Computed values

DFT (r2SCAN) predicts that Sc4Ag3Al (space group R-3m) has a formation energy per atom of -0.3 eV atom⁻¹. DFT (r2SCAN) gives Rh3Sr3Si2 (space group Pnma) a formation energy per atom of -0.7 eV atom⁻¹. DFT (r2SCAN) predicts that Ga4Zn6Sr (space group P-6m2) has a formation energy per atom of -0.1 eV atom⁻¹. DFT (r2SCAN) predicts that CmHP4O12 (space group P-1) has a formation energy per atom of -2.5 eV atom⁻¹.